Calculated properties

| Compound | Symmetry | System | Method | Remark | Result |
|---|---|---|---|---|---|
| (112)[1-10] symmetric tilt grain boundary in C11b WSi2 | - | pulled along its normal at 0 K with the lateral lattice held, 42-site bicrystal 4.5 Å across at its narrowest with boundaries 14 Å apart, 450 eV cutoff, strain counted from the clean bicrystal's length | r2SCAN | - | distance between the Si-W neighbours that the load stretches most (at the highest stress) 3.28 Å; radius of the largest void, to the nearest nucleus, at the highest stress 2.5 Å; largest in-plane relative displacement of adjacent atoms at the maximum stress 0.2 Å |
| single hydrogen atom at an oxygen vacancy site in amorphous Al-Sn-Zn oxide, cation ratio Al:Sn:Zn = 1:2:4 | - | mean over sites | HISS | a learned potential made the glass; not checked against measurements | lowest activation energy for one-step transfer of H from metal to oxygen forming OH, charge +1 1.46 eV; lowest single-jump barrier, M–H → M′–H, charge +1 1.60 eV |
| sapphire (alumina) | - | vanadium at the aluminum position, in its lowest form at each charge | HSE06 | not checked against measurements | trap level E_t − E_v (+1/0) 2.69 eV; pressure dependence of the (+1/0) level above E_V, d(E_T − E_V)/dP 8 meV/GPa; d(E_C − E_T)/dp, +1/0 level 43 meV/GPa |
| a-InGaZnO (In:Ga:Zn = 1:3:2) | - | O atom (bonded to 2 Ga and 1 Zn; 3.08 Å from the defect) at an O vacancy with one H 3.8 Å away (charge -1; as H on metal; the missing O was bonded to 3 Ga; the metals nearest to the vacant site are Ga at 1.4 Å, In at 2.1 Å, Zn at 2.4 Å, Ga at 3.3 Å and Ga at 3.4 Å) | LAK on r²SCAN geometries | such values missed their lab check; a learned potential made the glass; metals trap two of the electrons, and in HSE06 such forms are almost never as stable as charge +1 | ¹⁷O C_Q 5.82 MHz |
| monoclinic (P21/c) HfO2 with Y on 6.25% of the cation sites and W on 3.12% of the cation sites | - | stress-free, one quasi-random Hf29Y2WO64 cell | r²SCAN+rVV10 | - | tr(ε^S)/3 (static, relative) 17.9; lowest principal static κ at fixed strain 14.5; intermediate principal clamped static permittivity ε^S 18.8; highest principal static relative permittivity at constant strain 20.6 |
| bare NiAl(110) | - | ordered monolayer of the thiol C12H23F3S (R-SH → RS* + ½ H2, R = 12,12,12-trifluorododecyl), 4.33 molecules per nm², 1 per cell | r²SCAN+rVV10 on rev-vdW-DF2 geometries | not checked against measurements | ΔE_rxn per molecule (vs uncoated surface + gas, negative if favourable) -2.23 eV; WF of the uncoated surface 4.90 eV |
| Mo (molybdenum) | Im-3m | calcium diffusing by the vacancy mechanism, on Mo's site, paired with a vacancy of Mo | PBEsol on r²SCAN geometries | the same calculation in r2SCAN missed its lab check on differences between solutes | Q with thermal equilibrium vacancies 3.99 eV; E_a for diffusion at constant c_v 1.01 eV |
| H-covered GaN(000-1) | - | reaction B(C2H5)3(g) + H* → B(C2H5)2* + C2H6(g) (exchange with a surface group; the molecule's C atom bonds to the surface group's H atom, and the rest of the molecule stays on the surface) at a surface N atom, H on three top atoms in four, 1.05 nm² cell | transition-state theory on ωB97M-V//r²SCAN+rVV10 | not checked against measurements | log₁₀ of the first-order rate constant for reaction from the adsorbed state, in s⁻¹, at 700 °C 0.9; log₁₀ of the first-order rate constant for reaction from the adsorbed state, in s⁻¹, at 900 °C 2.9; log₁₀ of the first-order rate constant for reaction from the adsorbed state, in s⁻¹, at 1100 °C 4.3 |
| rutile SnO2 | P42/mnm | S on O's site, charge +1, spin 1/2, about C2v symmetry, nucleus: Sn with 5 O at 1.96 to 2.10 Å and 1 S at 2.40 Å, 2.4 Å from the atom with the most spin, mean of 2 alike | DD-PBE0 on HSE06 geometries | this charge is never the stable one | net unpaired spin inside the atomic Voronoi polyhedron -0.005 electrons |
| CuAu-I ordered In0.5Ga0.5As | - | carbon at the arsenic position paired with tin at the indium position (C_As–Sn_In), In and Ga in alternate (001) planes (the real alloy is mostly random), charge 0, Cs symmetry, local vibrational mode: the 2nd highest of 3 | HSE06 at r²SCAN's lattice | - | harmonic vibrational frequency (64-site supercell, single k-point) 538 cm-1 |
| Cu substituting for Al at the coincidence interface of Al3Sc(111) with Ru(0001) | - | one solute atom per 0.87 nm², matched at 3:13 surface cells, rotated by 16.1°, Ru strained by 2.7% and 2.7% | r2SCAN | this method missed its lab check; an idealized interface, with no sites tried inside the Ru; the conductor would break within itself first | solute-induced change in the work of separation per solute atom in the Rice-Wang model, solute on the Al3Sc side after fracture (negative = embrittling) 0.34 eV; solute effect on work of separation, ΔW_sep per unit area, solute on the Al3Sc cleavage surface 0.06 J m-2 |
| Pt2Si (diplatinum silicide) | I4/mmm | cleavage along the (001) plane, cut between atomic planes 1.49 Å apart, with Si outermost on one side and Pt on the other | r2SCAN | - | surface broken bond density D_b 38.6 per nm²; longitudinal stiffness coefficient C_nnnn along the plane normal n 278 GPa |
| yttrium-doped Hf0.5Zr0.5O2 in the polar Pca2_1 phase, Y on 12.5% of cation sites with compensating V_O on 3.12% of O sites | - | clamped to the polar phase's (111) plane at -2% biaxial strain, in its own lowest orientation, one quasi-random Hf14Zr14Y4O62 cell | HSE06 on r²SCAN+rVV10 geometries | not checked against measurements | calculated band gap E_g (counting any defect levels) 5.37 eV |
| cubic boron arsenide | - | antimony at the boron position (Sb_B), net spin 0 μB at charge +2 and 1 μB at charge +1 | HSE06 | such values missed their lab check | Franck–Condon shift d_FC in charge state +2, from the geometry of charge state +1 0.08 eV; mean number of phonons emitted (Huang–Rhys factor) on relaxing in charge state +2 from the charge +1 geometry 2.4; ħΩ (charge +2, +2/+1 configuration coordinate) 34 meV; Franck–Condon shift d_FC in charge state +1, from the geometry of charge state +2 0.08 eV; mean number of phonons emitted (Huang–Rhys factor) on relaxing in charge state +1 from the charge +2 geometry 2.4; ħΩ (charge +1, +2/+1 configuration coordinate) 32 meV |
| N on O's site with added H near the interface of amorphous Al2O3 on amorphous InGaZnO4 | - | 2.5 Å into the amorphous InGaZnO4 from interface 1 | HSE06 | one site in one model; the passivant doesn't stay bonded at the defect | spin-only total magnetic moment of the supercell, charge state +4 0.00 μ_B |
| the reaction Rh(hfac)(CO)2* → Rh(hfac)(CO)* + CO* on Rh(211) precovered with 5.6 CO per nm² | - | 1.78 nm² cell, hfac: hexafluoroacetylacetonate | rev-vdW-DF2 | this method missed its lab check on clean surfaces' barriers | intrinsic activation energy of the surface step, from the adsorbed reactant 0.20 eV; saddle-point energy with respect to the gaseous reactant -2.28 eV |
| a-InGaZnO (In:Ga:Zn = 2:3:1) | - | O atom (neighbours Ga at 1.95 Å (which has 4 O), In at 2.09 Å (4 O), In at 2.26 Å (5 O), In at 2.43 Å (6 O); 2.96 Å from the defect) at an O vacancy holding one H (charge +1; as H on metal; the missing O was bonded to 2 In and 2 Ga; nearest metals Ga at 1.9 Å, In at 2.3 Å, Ga at 2.5 Å, In at 2.8 Å and Ga at 3.6 Å) | HSE06 on r²SCAN geometries | such values missed their lab check; a learned potential made the glass | ¹⁷O C_Q 3.41 MHz; quadrupolar asymmetry 0.64 |
| the reaction AlH(CH3)2Cl* → Al(CH3)2Cl* + H* on Al-terminated Ni2Al3(10-11) | - | - | RPBE//rev-vdW-DF2 | - | intrinsic activation energy of the surface step, from the adsorbed reactant 0.42 eV |
| the reaction CCCH2CH2CH(O)CO* → CCCH2CH2CHO* + CO* on Ir(100) | - | - | rev-vdW-DF2 | - | breaking C–C bond length in the transition state 2.13 Å; TS imaginary mode frequency with a frozen slab (absolute value) 475 cm-1; Bader charge on the adsorbate in the transition state (net) -0.88 e; ZPE correction to E_a,fwd -0.08 eV |
| Mg/Ta co-substituted Pca2₁ ZrO2 (Mg on 3.12% of cation sites, Ta on 6.25% of cation sites) | - | stress-free, one quasi-random Zr29Ta2MgO64 cell, uniform polarization reversal with the polar and spacer layers swapping roles | LDA | not checked against measurements | E_reversed − E_initial (dopants fixed in place) -0.9 meV per formula unit; spontaneous polarization P_s (half the switched charge along c) 56.3 μC cm⁻² |
| tetragonal SrTiO3(001) (SrO termination), clean at the outset, carrying 7.4 adsorbed HBr per nm² | - | 1.21 nm² cell | r²SCAN+rVV10 | a rebuilt layer, which a real surface needn't reach | ⟨q_Bader⟩, added H, CN_O = 1 0.58 e; r(H-O), average bond length for added H atoms bonded to 1 O 0.972 Å |
| interstitial Ir in a-SiOₓ with stoichiometry parameter x = 1.5 | - | mean over cells' lowest sites | HSE06 on r²SCAN geometries | not checked against measurements; the glass is a bond-switching model; inside a band | trap level E_t − E_v (+3/+2) -0.52 eV; trap level E_t − E_v (+2/+1) -0.47 eV |
| am-Ga2O3 | - | O atom (bonded to 3 Ga; 3.12 Å from the defect) at interstitial H (charge +1; as a hydroxyl; nearest metals Ga at 2.5 Å, Ga at 2.5 Å, Ga at 2.7 Å, Ga at 2.9 Å and Ga at 3.1 Å) | r2SCAN | not checked against measurements; a learned potential made the glass; without the cell's charged background, about 0.2 eV higher per unit of positive charge; with the core hole its sign may differ | initial-state O 1s core-level shift (CLS) from the mean O binding energy in the defect-free film 0.38 eV; O 1s BE shift (initial state only, same atom, defective minus pristine) 0.13 eV |
| low-cristobalite SiO2(101) carrying 4.9 single silanol (≡Si–OH) sites per nm² | - | etch step (*CH2)2(*O)SiF + HF(g) + H2O(g) → (*CH2)2SiF2 + *OH + H2O(g) (HF breaking the Si-O back bond, with H2O as the proton's relay; CH2 in place of two of the site's O neighbours), 1.63 nm² cell | HSE06-D3(BJ)//r²SCAN+rVV10 with a CCSD(T) cluster correction | r2SCAN+rVV10 missed its lab check on barriers; a higher saddle may lie on the way; a lower path may exist; the saddle covers only a later part of the step; the saddle covers only part of the step | reverse barrier from the adsorbed products 1.86 eV |
| hydroxylated (0001) slab of hexagonal La2O3 (OH coverage: 10.0 nm⁻²) | - | surface O atom (bonded to H and 3 La, and to Hf of the adsorbate; donating an H bond to N; 0.2 Å below the adsorbate-free surface's top heavy atom) beside the adsorbed product of the step O-Hf(NEtMe)3* + H2O → O-Hf(NEtMe)2(OH)* + HNEtMe (earlier: Hf(NEtMe)4 binds at O-H and loses NEtMe as HNEtMe), coverage 0.83 per nm² | HSE06 ΔSCF on r²SCAN+rVV10 geometries | its lab check passed, but had no case like this; one of several forms of this termination; the surface is metastable, as it has a lower form; the substrate's O line converged slowly; the product may have lower forms; a little less sure, as it converged slowly | O 1s binding energy shift relative to the substrate peak 1.87 eV |
| pristine (10-10)-oriented slab of wurtzite-phase ZnO | - | N atom (in C4H10N; bonded to 2 C, and to 2 Zn of the surface) of the adsorbed product of the step SiH2(NEt2)2 → SiH2(NEt2)* + NEt2*, coverage 0.75 per nm² | r²SCAN+rVV10 | the product may have lower forms | N–C bond length 1.48 Å; minimum adsorbate–substrate bond length d(N–Zn) 2.08 Å; distance from N to the farthest surface Zn atom bonded to it 2.09 Å; Δz above the uppermost heavy atom of the adsorbate-free surface 1.7 Å |
| Mg/Nb co-substituted Pca2₁ HfO2 (Mg on 6.25% of cation sites, Nb on 12.5% of cation sites) | - | stress-free, one quasi-random Hf26Nb4Mg2O64 cell | LDA | not checked against measurements | unit-cell parameter a 5.168 Å; b 4.951 Å; c-axis lattice parameter 4.982 Å |
| gallium zinc oxide (amorphous, 2 Ga per 1 Zn) | - | Ga atom (bonded to 4 O; 3.60 Å from the defect) at an O vacancy holding one H (charge +1; as H on metal; the missing O was bonded to 3 Ga; nearest metals Ga at 1.6 Å, Ga at 2.2 Å, Ga at 2.7 Å, Zn at 3.2 Å and Ga at 3.5 Å) | r2SCAN | not checked against measurements; a learned potential made the glass; without the cell's charged background, about 0.2 eV higher per unit of positive charge; with the core hole its sign may differ | initial-state Ga 1s core-level shift (CLS) from the mean Ga binding energy in the defect-free film 0.04 eV; Ga 1s BE shift (initial state only, same atom, defective minus pristine) -0.11 eV |
| AlH3(N(CH3)3) adsorbed on Ru(0001) precovered with 1.3 hfac per nm² | - | 1.59 nm² cell, hfac: hexafluoroacetylacetonate | rev-vdW-DF2 | it may split as it lands | net charge of the adsorbed species by Bader analysis 0.93 e; work-function difference between the surface with and without the adsorbate -1.13 eV; ω_max of the adsorbate (harmonic) 3047 cm-1 |
| the aqueous oxidation of the Si-H bond of SiH(OH)2-H by H2O2 | - | 3 further explicit waters, etchant at 1 mol/L, a second alternative to the lowest path found, multistep oxidation | ωB97M-V/SMD//B3LYP-D4 | this method missed its lab check; probably too high, as this functional overestimates saddles with a long O-O bond | Δ‡G at 25 °C (greatest increase from the reactants or any preceding local minimum) 131.8 kJ mol⁻¹ |
| a-InGaZnO4 surface at a coverage of 6.9 OH/nm² | - | band of the O-H stretch of hydrogen-bonded OH bonded to Ga and In (one mode per cell) at the reacting site before the step O-SiH2(NHtBu)* + H2O → O-SiH2(OH)* + tBuNH2 (earlier: SiH2(NHtBu)2 binds at O-H and loses NHtBu as tBuNH2), 1.2 nm² cell | rev-vdW-DF2 | not checked against measurements; one small patch, and a learned potential made the glass | IR intensity per cell from the dynamic dipole normal to the surface 170 km/mol |
| NbI5 + SiCl4 → NbClI4 + SiCl3I TS (ligand exchange, gas phase) | - | singlet path | ωB97X-D3(BJ) | - | d(Nb–I) of the breaking bond 2.82 Å; Nb–I Mayer BO (bond being broken) 0.77; d(Si–Cl) of the breaking bond 2.26 Å; Si–Cl Mayer BO (bond being broken) 0.75; forming Nb–Cl bond length 2.61 Å; MBO(Nb···Cl) for the bond being formed 0.56 |